monoclinic ClCo2H3O3 in C2/m / r²SCAN+U / square root of the per-axis mean-square displacement (MSD) of Co at 298 K 0.096 Å / square root of the per-axis mean-square displacement (MSD) of O at 298 K 0.099 Å / square root of the per-axis mean-square displacement (MSD) of H at 298 K 0.167 Å / square root of the per-axis mean-square displacement (MSD) of Cl at 298 K 0.110 Å
monoclinic H2MnO7P2 in C2/c / r²SCAN+U / square root of the per-axis mean-square displacement (MSD) of Mn at 298 K 0.092 Å / square root of the per-axis mean-square displacement (MSD) of H at 298 K 0.150 Å / square root of the per-axis mean-square displacement (MSD) of P at 298 K 0.083 Å / square root of the per-axis mean-square displacement (MSD) of O at 298 K 0.109 Å
monoclinic Ca2MgMoO6 in P21/c / r²SCAN / square root of the per-axis mean-square displacement (MSD) of Ca at 298 K 0.085 Å / square root of the per-axis mean-square displacement (MSD) of Mg at 298 K 0.069 Å / square root of the per-axis mean-square displacement (MSD) of Mo at 298 K 0.058 Å / square root of the per-axis mean-square displacement (MSD) of O at 298 K 0.081 Å
monoclinic CoNiO7P2 in C2 / r²SCAN+U / square root of the per-axis mean-square displacement (MSD) of Ni at 298 K 0.079 Å / square root of the per-axis mean-square displacement (MSD) of Co at 298 K 0.093 Å / square root of the per-axis mean-square displacement (MSD) of P at 298 K 0.069 Å / square root of the per-axis mean-square displacement (MSD) of O at 298 K 0.106 Å